{"formula": "antiferroelectric CKN", "case": "+4.5% [001]/[100] shear strain", "lab value": "unstrained CKN (cubic, Fm-3m): refractive index = 1.41 (at 589 nm)", "xc": "DFT-LDA", "relative permittivity εr (electronic contribution, averaged over directions)": 2.112, "directionally averaged long-wavelength refractive index": 1.453}
{"formula": "BaO6Pb2Ti", "sg": "P4mm, tetragonal", "xc": "DFT (PBEsol)", "remark": "doubtful", "relative permittivity εr (electronic contribution, averaged over directions)": 6.544, "directionally averaged long-wavelength refractive index": 2.558}
{"formula": "LiNa2PSe4", "sg": "I-4, tetragonal", "xc": "AM05", "relative permittivity εr (electronic contribution, averaged over directions)": 5.054, "directionally averaged long-wavelength refractive index": 2.248}
{"formula": "Ac4BrClN2O2", "sg": "C222, orthorhombic", "xc": "r2SCAN meta-GGA", "relative permittivity εr (electronic contribution, averaged over directions)": 4.703, "directionally averaged long-wavelength refractive index": 2.169}
{"formula": "In2PbI5Cl", "sg": "P1", "xc": "DFT (PBEsol)", "remark": "doubtful", "relative permittivity εr (electronic contribution, averaged over directions)": 6.084, "directionally averaged long-wavelength refractive index": 2.466}
{"formula": "RbNaSn2Cl6", "sg": "R3", "xc": "SG4", "remark": "doubtful", "relative permittivity εr (electronic contribution, averaged over directions)": 3.246, "directionally averaged long-wavelength refractive index": 1.802, "birefringence (ne − no)": -0.033}
{"formula": "Ge2N2O", "sg": "Cmc21", "case": "+1.6% biaxial strain in the (001) plane", "lab value": "Ge2N2O (phase not stated): refractive index = 1.8 (film, GeO2 layer nitrided by long ammonia anneal)", "xc": "DFT-LDA", "relative permittivity εr (electronic contribution, averaged over directions)": 4.091, "directionally averaged long-wavelength refractive index": 2.023}
{"formula": "matlockite-type BaClF", "case": "+3.6% [001]/[110] shear strain", "lab value": "unstrained BaClF (tetragonal, P4/nmm): refractive index = 1.64 (single value)", "xc": "DFT-LDA", "relative permittivity εr (electronic contribution, averaged over directions)": 3.029, "directionally averaged long-wavelength refractive index": 1.740}
{"formula": "CsTeTl", "sg": "P3m1, trigonal", "xc": "r2SCAN meta-GGA", "relative permittivity εr (electronic contribution, averaged over directions)": 6.105, "directionally averaged long-wavelength refractive index": 2.471}
{"formula": "CsICl2", "sg": "P63/mmc", "lab value": "CsICl2 (R-3m): refractive index = 2.15 (at 589 nm, along c)", "xc": "DFT (PBEsol)", "relative permittivity εr (electronic contribution, averaged over directions)": 2.487, "directionally averaged long-wavelength refractive index": 1.577, "birefringence (ne − no)": 0.383}
{"formula": "AgCsO2Rb4Te", "sg": "P4/mmm, tetragonal", "xc": "GAM", "remark": "doubtful", "relative permittivity εr (electronic contribution, averaged over directions)": 3.597, "directionally averaged long-wavelength refractive index": 1.897}
{"formula": "BrCs", "sg": "P63/mmc, hexagonal", "lab value": "BrCs (Pm-3m): electronic permittivity = 2.87, refractive index = 1.66 (typical value)", "xc": "r2SCAN meta-GGA", "relative permittivity εr (electronic contribution, averaged over directions)": 2.456, "directionally averaged long-wavelength refractive index": 1.567, "birefringence (ne − no)": 0.022}
{"formula": "Br4CsCu2Tl", "sg": "I222, orthorhombic", "xc": "DFT (PBEsol)", "relative permittivity εr (electronic contribution, averaged over directions)": 3.952, "directionally averaged long-wavelength refractive index": 1.988}
{"formula": "CsLaTe2", "sg": "R3m, rhombohedral", "xc": "r²SCAN+D3(BJ)-ATM", "relative permittivity εr (electronic contribution, averaged over directions)": 5.394, "directionally averaged long-wavelength refractive index": 2.322, "birefringence (ne − no)": -0.250}
{"formula": "CdGeIn4O8", "sg": "R3m", "xc": "DFT (PBEsol)", "remark": "doubtful", "relative permittivity εr (electronic contribution, averaged over directions)": 7.066, "directionally averaged long-wavelength refractive index": 2.658}
{"formula": "Bi2NaO6Sc", "sg": "R3, rhombohedral", "case": "+3% (0001) biaxial strain, out-of-plane dimension fixed", "xc": "DFT (PBEsol)", "remark": "doubtful", "relative permittivity εr (electronic contribution, averaged over directions)": 7.523, "directionally averaged long-wavelength refractive index": 2.743}
{"formula": "O5Sc2SeSr3", "sg": "P4/mmm, tetragonal", "xc": "DFT (PBEsol)", "relative permittivity εr (electronic contribution, averaged over directions)": 4.851, "directionally averaged long-wavelength refractive index": 2.203}
{"formula": "HfSe4Sr2", "sg": "Pbam, orthorhombic", "xc": "DFT (PBEsol)", "remark": "doubtful", "relative permittivity εr (electronic contribution, averaged over directions)": 7.407, "directionally averaged long-wavelength refractive index": 2.722}
{"formula": "AsMg2Rb2Sb", "sg": "P4mm, tetragonal", "xc": "DFT (PBEsol)", "remark": "doubtful", "relative permittivity εr (electronic contribution, averaged over directions)": 7.628, "κl,avg (300 K) [W/m·K]": 2.185, "lattice thermal conductivity perpendicular to the c axis at 300 K [W/m·K]": 2.843, "phonon thermal conductivity along the c-axis at 300 K [W/m·K]": 0.870, "average κL at 300 K (isotopically pure) [W/m·K]": 2.215, "directionally averaged long-wavelength refractive index": 2.762}
{"formula": "GaVO4", "sg": "Cmcm", "xc": "r²SCAN+D3(BJ)-ATM", "relative permittivity εr (electronic contribution, averaged over directions)": 4.151, "directionally averaged long-wavelength refractive index": 2.037}
{"formula": "AlIrLiTa", "sg": "F-43m, cubic", "case": "under 12 GPa", "xc": "DFT (PBEsol)", "remark": "doubtful", "relative permittivity εr (electronic contribution, averaged over directions)": 20.84, "directionally averaged long-wavelength refractive index": 4.565}
{"formula": "MgCd2Zn3Te6", "sg": "P3m1", "xc": "r²SCAN+D3(BJ)-ATM", "relative permittivity εr (electronic contribution, averaged over directions)": 7.249, "directionally averaged long-wavelength refractive index": 2.692}
{"formula": "Cd5STe4", "sg": "I-4, tetragonal", "xc": "SG4", "remark": "doubtful", "relative permittivity εr (electronic contribution, averaged over directions)": 8.648, "directionally averaged long-wavelength refractive index": 2.941}
{"formula": "Mg3Se4Zn", "sg": "Amm2, orthorhombic", "case": "(010) in-plane biaxial strain of -2%", "xc": "r²SCAN+D4", "relative permittivity εr (electronic contribution, averaged over directions)": 4.503, "directionally averaged long-wavelength refractive index": 2.122}
{"formula": "Ge2HfO8Zr", "sg": "I-4m2, tetragonal", "xc": "DFT-LDA", "relative permittivity εr (electronic contribution, averaged over directions)": 4.366, "directionally averaged long-wavelength refractive index": 2.090, "birefringence (ne − no)": 0.099}
{"formula": "K2S2SbScTe2", "sg": "P2/m, monoclinic", "xc": "DFT (PBEsol)", "remark": "doubtful", "relative permittivity εr (electronic contribution, averaged over directions)": 8.971, "directionally averaged long-wavelength refractive index": 2.995}
{"formula": "AsBePSn", "sg": "Cc, monoclinic", "xc": "DFT (PBEsol)", "remark": "doubtful", "relative permittivity εr (electronic contribution, averaged over directions)": 12.40, "directionally averaged long-wavelength refractive index": 3.522}
{"formula": "AuGaTi", "sg": "F-43m, cubic", "xc": "DFT (PBEsol)", "remark": "doubtful", "relative permittivity εr (electronic contribution, averaged over directions)": 24.54, "directionally averaged long-wavelength refractive index": 4.954}
{"formula": "Al3As4In2P", "sg": "I-4m2, tetragonal", "case": "+3.6% [001]/[100] shear strain", "xc": "DFT (PBEsol)", "remark": "doubtful", "relative permittivity εr (electronic contribution, averaged over directions)": 10.99, "directionally averaged long-wavelength refractive index": 3.315}
{"formula": "Br2Cl4K2S", "sg": "I4/m, tetragonal", "xc": "r2SCAN meta-GGA", "relative permittivity εr (electronic contribution, averaged over directions)": 3.831, "directionally averaged long-wavelength refractive index": 1.957}
{"formula": "Mg3Te4Zn", "sg": "I-42m, tetragonal", "xc": "AK13", "relative permittivity εr (electronic contribution, averaged over directions)": 4.819, "directionally averaged long-wavelength refractive index": 2.195, "birefringence (ne − no)": 0.001}
{"formula": "Br3Cl3CsGeSc", "sg": "P1, triclinic", "xc": "DFT-LDA", "relative permittivity εr (electronic contribution, averaged over directions)": 3.434, "directionally averaged long-wavelength refractive index": 1.853}